Calculated properties

* O vacancy plus added NH near the interface between amorphous HfO2 and the amorphous In2O3 beneath it, 0.0 Å into the a-HfO2 from interface 1: HISS (remark: one site in one model; a lower state of another sort isn't counted; a lower structure may be missing; the passivant doesn't stay bonded at the defect; the defect moves or rebonds away from this site; includes a wider rearrangement of the stack; its depth differs with its charge; not checked against measurements) binding energy relative to an isolated NH radical (positive if bound) with the Fermi level at the valence band maximum of amorphous In2O3 9.68 eV